According to r2SCAN, YCuP (P-6m2) has an electrons per atom (filled shells, Y 4d) of 2.2, a band centre from the Fermi level (filled shells, Y 4d) of -2.86 eV, an electrons per atom (filled shells, Cu 3d) of 9.6, a band centre from the Fermi level (filled shells, Cu 3d) of -4.05 eV, an electrons per atom (filled shells, P 3p) of 4.1 and a band centre from the Fermi level (filled shells, P 3p) of -4.14 eV.
At the r2SCAN level, Au₂Ga₂Sr (I4/mmm) shows a field gradient Vzz (Sr) of -1.74 ×10²¹ V/m², a field gradient's asymmetry (Sr) of 0.00, a quadrupole coupling size (Sr) of 12.9 MHz, a highest NQR line (Sr) of 2.14 MHz, a field gradient Vzz (Ga) of 0.87 ×10²¹ V/m² and a field gradient's asymmetry (Ga) of 0.00.